First-principles data

Formula	Space group	System	Theory	Result
Co3FeSc4	P4/mmm	-	rMS-RPBEl	calculated band gap 0.00 eV
FeMn2TiO6	R3	-	LDA	net moment 0.58 μB/atom
Li3LuAs2	P-3m1	-	r2SCAN+SOC	calculated band gap 0.42 eV
VBr2I	Ama2	spins 90° spiral	LDA	largest spin moment on one atom 1.625 μB; energy relative to the parallel start 3.669 meV per V atom
SnZrHfS3Se3	Cm	-	r2SCAN+D3(BJ)	volume 24.3 Å³/atom
ZnPdCs2Br6	I4/mmm	-	PBEsol	volume 31.1 Å³/atom
C6N6O3	P21	at 2 GPa	r2SCAN+D3(BJ)	longest distance from N to its first shell of neighbours 1.381 Å; change in volume -11.02 %
Ga3B3As4Sb2	P3m1	(0001) biaxial strain, ε = -1.2%	PBEsol	volume 19.4 Å³/atom